Q: What does r²SCAN give for Zr₆ON in R-3?
A: The plasma frequency along the a axis is 2.3 eV and the c-axis plasma frequency is 3.0 eV.

Q: What does PBEsol + spin-orbit coupling give for WTa in Cmmm?
A: The intraband plasma frequency Ωp is 7.6 eV, the vF,rms is 0.69 ×10⁶ m/s, the N_↑(EF) + N_↓(EF) is 0.78 per eV per atom, the λe-ph is 0.38, the transport EPC parameter is 0.36 and the phonon energy ħω where cumulative λtr(ω) reaches λtr/2 is 18 meV.

Experimentally, Nb (Im-3m) has a plasma energy of 7.21 eV (from infrared Drude fit, optical) and an electron–phonon coupling constant of 0.98 (tunnelling).
Q: What does r²SCAN give for Nb in Cccm?
A: The intraband plasma frequency Ωp is 5.3 eV, the vF,rms is 0.46 ×10⁶ m/s, the N_↑(EF) + N_↓(EF) is 0.97 per eV per atom, the λe-ph is 0.90, the transport EPC parameter is 0.89 and the phonon energy ħω where cumulative λtr(ω) reaches λtr/2 is 14 meV.

Q: What does r²SCAN give for Al₅Pt₂Ba in Immm?
A: The intraband plasma frequency Ωp is 4.7 eV, the vF,rms is 0.78 ×10⁶ m/s, the Allen–Dynes logarithmically averaged phonon energy is 11 meV, the λ-weighted rms phonon frequency √⟨ω²⟩ is 16 meV, the electron-phonon coupling constant λ times mean square phonon energy is 170 meV² and the phonon energy at which the cumulative electron-phonon coupling λ(ω) reaches half its total is 9.0 meV.